formula	space group	case	functional	result
Sc₂C (10-10) surface	P-3m1, No. 164	d_slab = 14.2 Å	WC	density of electronic states g(E) within roughly 0.2 eV on either side of the Fermi level 1.003 states/eV per atom
NiAgCu₅ (11-20) surface	R3m, No. 160	d_slab = 6.5 Å	DFT-r2SCAN	density of electronic states g(E) within roughly 0.2 eV on either side of the Fermi level 0.421 states/eV per atom; spin polarisation near the Fermi level -23.92 %; maximum local spin moment 0.899 μB